DFT results

C2 Ge1 Si5 (space group P4̄2m) by PET-OMAD-S (machine-learned potential) (remark: doubtful: the cell and its end members may not have kept one structure) -> energy relative to the composition-weighted average of Si₅Ge₃ and Si₅C₃ in their P4̄3m forms 126.2 meV atom⁻¹